r²SCAN with the gap of HSE06, with independent particles predicts that Sn₃CrGaZn₇ON₁₁ in No. 31 (gap: HSE06, wavelength: 193, period: 100, width: 30, height: 150) has a 193 nm refractive index (RI) of the film of 2.24 and an imaginary part of the film's refractive index at 193 nm of 1.16.
r²SCAN with the gap of HSE06, with independent particles predicts that CaSb₂O₄ in No. 12 (gap: HSE06, wavelength: 193, period: 100, width: 30, height: 150) has a 193 nm refractive index (RI) of the film of 2.20 and an imaginary part of the film's refractive index at 193 nm of 0.99.
r²SCAN with the gap of HSE06, with independent particles gives Y₄Ba₄K₈Se₁₁SI₃Br in No. 11 (gap: HSE06, wavelength: 193, period: 100, width: 30, height: 150) a 193 nm refractive index (RI) of the film of 2.21 and an imaginary part of the film's refractive index at 193 nm of 1.17.
r²SCAN+U with the gap of VASP's G₀W₀@r²SCAN, with independent particles predicts that triclinic copper tungstate in No. 2 (gap: G0W0, wavelength: 193, period: 100, width: 30, height: 150) has a 193 nm refractive index (RI) of the film of 1.78 and an imaginary part of the film's refractive index at 193 nm of 1.35.
r²SCAN with the gap of G₀W₀@r²SCAN, with independent particles gives RuBa₂H₆ in No. 225 (gap: G0W0, wavelength: 193, period: 100, width: 30, height: 150) a 193 nm refractive index (RI) of the film of 2.52 and an imaginary part of the film's refractive index at 193 nm of 1.11.
r²SCAN with the gap of HSE06, with independent particles gives K2InGaS4 in C2/c (gap: HSE06, wavelength: 193, period: 100, width: 30, height: 150) a 193 nm refractive index (RI) of the film of 2.51 and an imaginary part of the film's refractive index at 193 nm of 1.12.
r²SCAN with the gap of HSE06, with independent particles predicts that chalcopyrite CuAlS2 in I-42d (gap: HSE06, wavelength: 193, period: 100, width: 30, height: 150) has a 193 nm refractive index (RI) of the film of 2.32 and an imaginary part of the film's refractive index at 193 nm of 1.08.
r²SCAN with the gap of G₀W₀@r²SCAN, with independent particles gives Sn₃CrInZn₇ON₁₁ in No. 31 (gap: G0W0, wavelength: 193, period: 100, width: 30, height: 150) a 193 nm refractive index (RI) of the film of 2.21 and an imaginary part of the film's refractive index at 193 nm of 1.15.
r²SCAN, with independent particles predicts that AlCo₂Si₂ in No. 164 (gap: HSE06, wavelength: 193, period: 100, width: 30, height: 150) has a 193 nm refractive index (RI) of the film of 2.62 and an imaginary part of the film's refractive index at 193 nm of 2.69.
r²SCAN+U with the gap of HSE06, with independent particles gives TiGeVO₆ in No. 102 (gap: HSE06, wavelength: 193, period: 100, width: 27, height: 150) a 193 nm refractive index (RI) of the film of 2.19 and an imaginary part of the film's refractive index at 193 nm of 1.21.
r²SCAN+rVV10 with the gap of HSE06, with independent particles gives La₁₆As₂O₁₆Te₃Se₂ in No. 71 (gap: HSE06, wavelength: 193, period: 100, width: 27, height: 150) a 193 nm refractive index (RI) of the film of 2.19 and an imaginary part of the film's refractive index at 193 nm of 1.17.
r²SCAN with the gap of G₀W₀@r²SCAN, with independent particles gives indium nitride in No. 61 (gap: G0W0, wavelength: 193, period: 100, width: 30, height: 150) a 193 nm refractive index (RI) of the film of 1.99 and an imaginary part of the film's refractive index at 193 nm of 1.15.
r²SCAN+U with the gap of HSE06, with independent particles predicts that AlSiCN in No. 156 (gap: HSE06, wavelength: 193, period: 100, width: 30, height: 150) has a 193 nm refractive index (RI) of the film of 3.33 and an imaginary part of the film's refractive index at 193 nm of 0.71.
r²SCAN+U, with independent particles predicts that CuTiO3 in P-1 (gap: own, wavelength: 193, period: 100, width: 30, height: 150) has a 193 nm refractive index (RI) of the film of 2.42 and an imaginary part of the film's refractive index at 193 nm of 1.06.
r²SCAN+rVV10 with the gap of G₀W₀@r²SCAN, with independent particles predicts that Li3PS4 in Pmn21 (gap: G0W0, wavelength: 193, period: 100, width: 30, height: 150) has a 193 nm refractive index (RI) of the film of 2.83 and an imaginary part of the film's refractive index at 193 nm of 0.38.
r²SCAN with the gap of HSE06, with independent particles predicts that Ag₄Ca₃I₁₀ in No. 2 (gap: HSE06, wavelength: 193, period: 100, width: 30, height: 150) has a 193 nm refractive index (RI) of the film of 2.28 and an imaginary part of the film's refractive index at 193 nm of 1.03.
r²SCAN, with independent particles gives Th₄Ga₃Pd₁₁La₂O₁₀ in No. 63 (gap: HSE06, wavelength: 193, period: 100, width: 30, height: 150) a 193 nm refractive index (RI) of the film of 2.17 and an imaginary part of the film's refractive index at 193 nm of 1.11.
r²SCAN+rVV10 with the gap of G₀W₀@r²SCAN, with independent particles predicts that lead metastannate in No. 148 (gap: G0W0, wavelength: 193, period: 100, width: 30, height: 150) has a 193 nm refractive index (RI) of the film of 2.29 and an imaginary part of the film's refractive index at 193 nm of 1.17.
PBEsol with the gap of HSE06, with independent particles predicts that Li2PdO2 in Immm (gap: HSE06, wavelength: 193, period: 100, width: 30, height: 150) has a 193 nm refractive index (RI) of the film of 2.82 and an imaginary part of the film's refractive index at 193 nm of 1.80.
r²SCAN+rVV10 with the gap of HSE06, with independent particles predicts that Rb₈Ge₄Sb₄O₃S₁₃I₄ in No. 1 (gap: HSE06, wavelength: 193, period: 100, width: 26, height: 150) has a 193 nm refractive index (RI) of the film of 2.24 and an imaginary part of the film's refractive index at 193 nm of 1.18.
PBEsol, with independent particles gives Ta₃CN in No. 160 (gap: HSE06, wavelength: 193, period: 100, width: 30, height: 150) a 193 nm refractive index (RI) of the film of 2.15 and an imaginary part of the film's refractive index at 193 nm of 2.04.
r²SCAN with the gap of HSE06, with independent particles gives Fe₂SrS₃ in No. 26 (gap: HSE06, wavelength: 193, period: 100, width: 30, height: 150) a 193 nm refractive index (RI) of the film of 2.30 and an imaginary part of the film's refractive index at 193 nm of 1.23.
r²SCAN with the gap of HSE06, with independent particles predicts that thortveitite-type cadmium pyrovanadate (gap: HSE06, wavelength: 193, period: 100, width: 30, height: 150) has a 193 nm refractive index (RI) of the film of 2.10 and an imaginary part of the film's refractive index at 193 nm of 0.79.
r²SCAN with the gap of HSE06, with independent particles gives GeClF in No. 198 (gap: HSE06, wavelength: 193, period: 100, width: 30, height: 100) a 193 nm refractive index (RI) of the film of 2.14 and an imaginary part of the film's refractive index at 193 nm of 1.17.
r²SCAN with the gap of VASP's r²SCAN, with independent particles predicts that Rh₄InY₃O₁₂ in No. 6 (gap: own, wavelength: 193, period: 100, width: 30, height: 150) has a 193 nm refractive index (RI) of the film of 2.05 and an imaginary part of the film's refractive index at 193 nm of 1.39.
r²SCAN with the gap of HSE06, with independent particles gives Ba2Fe4OS5 in Pmc21 (gap: HSE06, wavelength: 193, period: 100, width: 30, height: 150) a 193 nm refractive index (RI) of the film of 2.26 and an imaginary part of the film's refractive index at 193 nm of 1.18.
r²SCAN, with independent particles gives Ga₂Pd₇O₁₀ in No. 10 (gap: HSE06, wavelength: 193, period: 100, width: 30, height: 150) a 193 nm refractive index (RI) of the film of 2.10 and an imaginary part of the film's refractive index at 193 nm of 1.40.
r²SCAN with the gap of HSE06, with independent particles gives SnIn₂MgN₄ in No. 31 (gap: HSE06, wavelength: 193, period: 100, width: 30, height: 150) a 193 nm refractive index (RI) of the film of 2.24 and an imaginary part of the film's refractive index at 193 nm of 1.15.
r²SCAN with the gap of G₀W₀@r²SCAN, with independent particles predicts that Y₂Ba₂K₄Se₆IBr in No. 6 (gap: G0W0, wavelength: 193, period: 100, width: 30, height: 150) has a 193 nm refractive index (RI) of the film of 2.33 and an imaginary part of the film's refractive index at 193 nm of 0.96.
r²SCAN, with independent particles predicts that Y₂AsBr₂ in No. 166 (gap: HSE06, wavelength: 193, period: 100, width: 30, height: 150) has a 193 nm refractive index (RI) of the film of 2.35 and an imaginary part of the film's refractive index at 193 nm of 1.21.
r²SCAN, with independent particles gives Ni2MnS3 in P63/mmc (gap: own, wavelength: 193, period: 100, width: 30, height: 150) a 193 nm refractive index (RI) of the film of 2.22 and an imaginary part of the film's refractive index at 193 nm of 1.62.
PBEsol, with independent particles predicts that Mo₃O₃N in No. 176 (gap: HSE06, wavelength: 193, period: 100, width: 30, height: 150) has a 193 nm refractive index (RI) of the film of 2.36 and an imaginary part of the film's refractive index at 193 nm of 1.43.